At the r2SCAN level, Rb2Gd4Cu4S9 (space group C2/m) shows an incompressibility of 58 GPa.
At the r2SCAN level, Pd$_6$AuIn$_2$ (space group C2/m) shows an optical reflectivity R at 450 nm of 51 %, an optical reflectivity R at 550 nm of 59 %, an optical reflectivity R at 633 nm of 63 % and an optical reflectivity R at 650 nm of 64 %.
According to r2SCAN, Y$_{12}$Ni$_6$Sb (space group Im$\bar{3}$) (remark: metallic, and in good metals electrons carry most of the heat) has a K/G of 2.17, a longitudinal sound velocity of 4.18 km s⁻¹, a transverse sound velocity of 2.23 km s⁻¹, a Debye sound velocity v$_D$ of 2.49 km s⁻¹, a T$_D$ of 256 K and a minimum phonon thermal conductivity of 0.57 W m⁻¹ K⁻¹.
According to r2SCAN, Ni14SnSb (space group P4/mmm) has a N(E$_F$) with SOC of 0.97 per eV per atom.
At the r2SCAN level, CrB-type YCo (space group Cmcm) (remark: metallic, and in good metals electrons carry most of the heat) shows a K/G of 2.27, a longitudinal sound velocity of 4.33 km s⁻¹, a transverse sound velocity of 2.28 km s⁻¹, a Debye sound velocity v$_D$ of 2.55 km s⁻¹, a T$_D$ of 276 K and a minimum phonon thermal conductivity of 0.65 W m⁻¹ K⁻¹.
At the r2SCAN level, Sc$_5$TiRu$_6$ (space group Immm) shows a plasma energy of 6.20 eV, a root-mean-square Fermi velocity of 5.97 ×10⁵ m/s, a figure of merit ρ$_{0λ}$ of 8.39 ×10⁻¹⁶ Ω m², a lowest free-carrier plasma energy of 5.88 eV, a highest plasma frequency ω$_p$ in any direction of 6.75 eV and a resistivity × MFP along the best axis of 7.27 ×10⁻¹⁶ Ω m².
At the r2SCAN+rVV10 level, Th$_4$GeTe$_4$ (space group C2/m) shows a minimum Th–Ge interatomic distance of 2.91 angstrom and a minimum Th–Te interatomic distance of 3.18 angstrom.
At the r2SCAN level, Rh$_6$B$_2$P (space group C2/m) shows a L* value of 79, a redness (a*) of 1, a b* coordinate in CIELAB colour space of 10 and a colour coordinate C* (CIELAB) of 10.
At the r2SCAN+rVV10 level, Gd$_6$BCl$_{12}$ (space group R$\bar{3}$) shows a hole effective mass m$_h$* in the (001) plane of 1.9 m_e and a hole effective mass along [001] of 1.9 m_e.
According to r2SCAN, LaMn$_2$Rh$_3$ (space group P6/mmm) has an interband contribution to ε$_2$ at 3 eV of 15 and an interband contribution to ε$_2$ at 5 eV of 7.4.
According to r2SCAN+rVV10 shifted to the HSE06 gap, RbMgZnCl5 (space group C2/c) has a refractive index n (λ → ∞) of 1.68, an ε$_{inf}$ of 2.81, a 589 nm refractive index of 1.70, a birefringence in the long-wavelength limit of 0.020, a birefringence at 589 nm of 0.022 and a constringence of 47.
At the r2SCAN level, Pd$_8$BAs$_2$ (space group C2/m) shows an average net Bader charge per Pd atom of -0.06 e, an average net Bader charge per B atom of 0.18 e and an average net Bader charge per As atom of 0.16 e.